Calculations on In2 Mg5 (Ibam) (r2SCAN-optimized geometry with lattice parameters c < a < b) with r²SCAN with spin–orbit coupling + Boltzmann transport with a constant relaxation time (remark: the same calculation in r2SCAN missed its lab check on Hall coefficients for a constant mean free path) yield an ordinary Hall coefficient for B ∥ a and ω<sub>cτ</sub> ≪ 1 at 295 K (R<sub>H</sub> < 0 for electrons) of -1.73 ×10⁻¹⁰ m³/C, a normal Hall coefficient at 295 K (low field along b, negative for n-type conduction) of -2.17 ×10⁻¹⁰ m³/C, a normal Hall coefficient at 295 K in a weak magnetic field parallel to c (negative for n-type conduction) of -0.147 ×10⁻¹⁰ m³/C and an ordinary Hall coefficient R<sub>0</sub> in the weak-field limit at 295 K, averaged over directions (negative for electron-like carriers) of -1.35 ×10⁻¹⁰ m³/C.
Calculations on Sc2MgGa2 (P4/mbm) (r2SCAN structure) with HSE06 + Boltzmann transport with a constant mean free path (remark: the same calculation in r2SCAN missed its lab check) yield an ordinary Hall coefficient for B ∥ a and ω<sub>cτ</sub> ≪ 1 at 295 K (R<sub>H</sub> < 0 for electrons) of 2.46 ×10⁻¹⁰ m³/C, a normal Hall coefficient at 295 K in a weak magnetic field parallel to c (negative for n-type conduction) of -5.33 ×10⁻¹⁰ m³/C and an ordinary Hall coefficient R<sub>0</sub> in the weak-field limit at 295 K, averaged over directions (negative for electron-like carriers) of -0.136 ×10⁻¹⁰ m³/C.
Calculations on Pd1 Sn3 Sr1 (I4mm) (cell and coordinates from the r²SCAN meta-GGA) with PBEsol + Boltzmann transport with a constant relaxation time (remark: the same calculation in r2SCAN missed its lab check on Hall coefficients for a constant mean free path; a component's sign depends on the scattering that is assumed) yield an ordinary Hall coefficient for B ∥ a and ω<sub>cτ</sub> ≪ 1 at 295 K (R<sub>H</sub> < 0 for electrons) of 2.69 ×10⁻¹⁰ m³/C, a normal Hall coefficient at 295 K in a weak magnetic field parallel to c (negative for n-type conduction) of 5.09 ×10⁻¹⁰ m³/C and an ordinary Hall coefficient R<sub>0</sub> in the weak-field limit at 295 K, averaged over directions (negative for electron-like carriers) of 3.49 ×10⁻¹⁰ m³/C.
Calculations on D022 Al<sub>3</sub>Hf (cell and coordinates from the r²SCAN meta-GGA) with PBEsol + Boltzmann transport with a constant mean free path (remark: the same calculation in r2SCAN missed its lab check; a component's sign depends on the scattering that is assumed) yield an ordinary Hall coefficient for B ∥ a and ω<sub>cτ</sub> ≪ 1 at 295 K (R<sub>H</sub> < 0 for electrons) of 2.26 ×10⁻¹⁰ m³/C, a normal Hall coefficient at 295 K in a weak magnetic field parallel to c (negative for n-type conduction) of 2.67 ×10⁻¹⁰ m³/C and an ordinary Hall coefficient R<sub>0</sub> in the weak-field limit at 295 K, averaged over directions (negative for electron-like carriers) of 2.40 ×10⁻¹⁰ m³/C.
Calculations on Hf3Cu4Ge2 (P-62m) (r2SCAN structure) with r²SCAN with spin–orbit coupling + Boltzmann transport with a constant mean free path (remark: the same calculation in r2SCAN missed its lab check) yield an ordinary Hall coefficient for B ∥ a and ω<sub>cτ</sub> ≪ 1 at 295 K (R<sub>H</sub> < 0 for electrons) of -6.48 ×10⁻¹⁰ m³/C, a normal Hall coefficient at 295 K in a weak magnetic field parallel to c (negative for n-type conduction) of 1.21 ×10⁻¹⁰ m³/C and an ordinary Hall coefficient R<sub>0</sub> in the weak-field limit at 295 K, averaged over directions (negative for electron-like carriers) of -3.92 ×10⁻¹⁰ m³/C.
With r²SCAN with spin–orbit coupling + Boltzmann transport with a constant relaxation time, we obtain for I1 La1 (P6<sub>3</sub>/mmc) (cell and coordinates from the r²SCAN meta-GGA) (remark: the same calculation in r2SCAN missed its lab check on Hall coefficients for a constant mean free path; the structure isn't fully relaxed; without dispersion, so weakly bound layers or chains may lie too far apart; so anisotropic that a polycrystal's value can lie far from the mean) an ordinary Hall coefficient for B ∥ a and ω<sub>cτ</sub> ≪ 1 at 295 K (R<sub>H</sub> < 0 for electrons) of -18.0 ×10⁻¹⁰ m³/C, a normal Hall coefficient at 295 K in a weak magnetic field parallel to c (negative for n-type conduction) of -18.0 ×10⁻¹⁰ m³/C and an ordinary Hall coefficient R<sub>0</sub> in the weak-field limit at 295 K, averaged over directions (negative for electron-like carriers) of -18.0 ×10⁻¹⁰ m³/C.
With LAK + Boltzmann transport with a constant relaxation time, we obtain for B1 Co1 (Pnma) (r2SCAN-relaxed structure, b < c < a) (remark: the same calculation in r2SCAN missed its lab check on Hall coefficients for a constant mean free path; it has a gap, or nearly one, in some functional, so may be no metal) an ordinary Hall coefficient for B ∥ a and ω<sub>cτ</sub> ≪ 1 at 295 K (R<sub>H</sub> < 0 for electrons) of -52.1 ×10⁻¹⁰ m³/C, a normal Hall coefficient at 295 K (low field along b, negative for n-type conduction) of -60.8 ×10⁻¹⁰ m³/C, a normal Hall coefficient at 295 K in a weak magnetic field parallel to c (negative for n-type conduction) of 5.37 ×10⁻¹⁰ m³/C and an ordinary Hall coefficient R<sub>0</sub> in the weak-field limit at 295 K, averaged over directions (negative for electron-like carriers) of -35.8 ×10⁻¹⁰ m³/C.
Calculations on CsCl-type TiRe (cell and coordinates from the r²SCAN meta-GGA) with PBEsol + Boltzmann transport with a constant mean free path (remark: the same calculation in r2SCAN missed its lab check) yield a 295 K ordinary Hall coeff. (low field, − for electrons, + for holes) of 1.56 ×10⁻¹⁰ m³/C.
Calculations on Li3Ga2 (R-3m) (r2SCAN structure) with r²SCAN with spin–orbit coupling + Boltzmann transport with a constant mean free path (remark: the same calculation in r2SCAN missed its lab check) yield an ordinary Hall coefficient for B ∥ a and ω<sub>cτ</sub> ≪ 1 at 295 K (R<sub>H</sub> < 0 for electrons) of 2.02 ×10⁻¹⁰ m³/C, a normal Hall coefficient at 295 K in a weak magnetic field parallel to c (negative for n-type conduction) of 5.54 ×10⁻¹⁰ m³/C and an ordinary Hall coefficient R<sub>0</sub> in the weak-field limit at 295 K, averaged over directions (negative for electron-like carriers) of 3.19 ×10⁻¹⁰ m³/C.
With PBEsol + Boltzmann transport with a constant mean free path, we obtain for Rb2LaNb2O7 (Cmcm) (r2SCAN structure, axes c < b < a) (remark: the same calculation in r2SCAN missed its lab check; the mean Hall coefficient's sign depends on the scattering that is assumed; may not be converged; so anisotropic that a polycrystal's value can lie far from the mean; numerically unsure, as it hardly conducts in one direction) an ordinary Hall coefficient for B ∥ a and ω<sub>cτ</sub> ≪ 1 at 295 K (R<sub>H</sub> < 0 for electrons) of -11.3 ×10⁻¹⁰ m³/C, a normal Hall coefficient at 295 K (low field along b, negative for n-type conduction) of -6.96 ×10⁻¹⁰ m³/C, a normal Hall coefficient at 295 K in a weak magnetic field parallel to c (negative for n-type conduction) of -7.35 ×10⁻¹⁰ m³/C and an ordinary Hall coefficient R<sub>0</sub> in the weak-field limit at 295 K, averaged over directions (negative for electron-like carriers) of -8.55 ×10⁻¹⁰ m³/C.
Calculations on LaNiIn4 (Cmcm) (r2SCAN structure, axes a < c < b) with r²SCAN + Boltzmann transport with a constant relaxation time (remark: this method missed its lab check on Hall coefficients for a constant mean free path; a component's sign depends on the scattering that is assumed) yield an ordinary Hall coefficient for B ∥ a and ω<sub>cτ</sub> ≪ 1 at 295 K (R<sub>H</sub> < 0 for electrons) of 0.799 ×10⁻¹⁰ m³/C, a normal Hall coefficient at 295 K (low field along b, negative for n-type conduction) of 2.29 ×10⁻¹⁰ m³/C, a normal Hall coefficient at 295 K in a weak magnetic field parallel to c (negative for n-type conduction) of 2.12 ×10⁻¹⁰ m³/C and an ordinary Hall coefficient R<sub>0</sub> in the weak-field limit at 295 K, averaged over directions (negative for electron-like carriers) of 1.73 ×10⁻¹⁰ m³/C.
Calculations on delta′-Ti<sub>2</sub>N (cell and coordinates from the r²SCAN meta-GGA) with r²SCAN + Boltzmann transport with a constant relaxation time (remark: this method missed its lab check on Hall coefficients for a constant mean free path; the mean Hall coefficient's sign depends on the scattering that is assumed) yield an ordinary Hall coefficient for B ∥ a and ω<sub>cτ</sub> ≪ 1 at 295 K (R<sub>H</sub> < 0 for electrons) of -1.07 ×10⁻¹⁰ m³/C, a normal Hall coefficient at 295 K in a weak magnetic field parallel to c (negative for n-type conduction) of 0.220 ×10⁻¹⁰ m³/C and an ordinary Hall coefficient R<sub>0</sub> in the weak-field limit at 295 K, averaged over directions (negative for electron-like carriers) of -0.642 ×10⁻¹⁰ m³/C.
Calculations on Mo2NiB2 (Immm) (r2SCAN structure, axes a < b < c) with PBEsol + Boltzmann transport with a constant mean free path (remark: the same calculation in r2SCAN missed its lab check) yield an ordinary Hall coefficient for B ∥ a and ω<sub>cτ</sub> ≪ 1 at 295 K (R<sub>H</sub> < 0 for electrons) of 3.20 ×10⁻¹⁰ m³/C, a normal Hall coefficient at 295 K (low field along b, negative for n-type conduction) of -5.04 ×10⁻¹⁰ m³/C, a normal Hall coefficient at 295 K in a weak magnetic field parallel to c (negative for n-type conduction) of 2.66 ×10⁻¹⁰ m³/C and an ordinary Hall coefficient R<sub>0</sub> in the weak-field limit at 295 K, averaged over directions (negative for electron-like carriers) of 0.272 ×10⁻¹⁰ m³/C.
With r²SCAN + Boltzmann transport with a constant relaxation time, we obtain for Pd2 Zr1 (I4/mmm) (cell and coordinates from the r²SCAN meta-GGA) (remark: this method missed its lab check on Hall coefficients for a constant mean free path; the lattice has imaginary phonons at 295 K in one or more functionals; the mean Hall coefficient's sign depends on the scattering that is assumed; so anisotropic that a polycrystal's value can lie far from the mean) an ordinary Hall coefficient for B ∥ a and ω<sub>cτ</sub> ≪ 1 at 295 K (R<sub>H</sub> < 0 for electrons) of -4.59 ×10⁻¹⁰ m³/C, a normal Hall coefficient at 295 K in a weak magnetic field parallel to c (negative for n-type conduction) of 0.613 ×10⁻¹⁰ m³/C and an ordinary Hall coefficient R<sub>0</sub> in the weak-field limit at 295 K, averaged over directions (negative for electron-like carriers) of -2.86 ×10⁻¹⁰ m³/C.
Calculations on delafossite CoPdO<sub>2</sub> (cell and coordinates from the r²SCAN meta-GGA) with HSE06 + Boltzmann transport with a constant mean free path (remark: the same calculation in r2SCAN missed its lab check; the mean Hall coefficient's sign depends on the scattering that is assumed; so anisotropic that a polycrystal's value can lie far from the mean; numerically unsure, as it hardly conducts in one direction) yield an ordinary Hall coefficient for B ∥ a and ω<sub>cτ</sub> ≪ 1 at 295 K (R<sub>H</sub> < 0 for electrons) of -1.39 ×10⁻¹⁰ m³/C, a normal Hall coefficient at 295 K in a weak magnetic field parallel to c (negative for n-type conduction) of -2.49 ×10⁻¹⁰ m³/C and an ordinary Hall coefficient R<sub>0</sub> in the weak-field limit at 295 K, averaged over directions (negative for electron-like carriers) of -1.75 ×10⁻¹⁰ m³/C.
With HSE06 + Boltzmann transport with a constant relaxation time, we obtain for Hf1 Pt1 Si1 (Pnma) (at the r2SCAN equilibrium geometry, lattice constants ordered b < a < c) (remark: the same calculation in r2SCAN missed its lab check on Hall coefficients for a constant mean free path; its Fermi surface is small, so slight doping could change this greatly; the mean Hall coefficient's sign depends on the scattering that is assumed) an ordinary Hall coefficient for B ∥ a and ω<sub>cτ</sub> ≪ 1 at 295 K (R<sub>H</sub> < 0 for electrons) of -89.8 ×10⁻¹⁰ m³/C, a normal Hall coefficient at 295 K (low field along b, negative for n-type conduction) of 64.6 ×10⁻¹⁰ m³/C, a normal Hall coefficient at 295 K in a weak magnetic field parallel to c (negative for n-type conduction) of 35.7 ×10⁻¹⁰ m³/C and an ordinary Hall coefficient R<sub>0</sub> in the weak-field limit at 295 K, averaged over directions (negative for electron-like carriers) of 3.50 ×10⁻¹⁰ m³/C.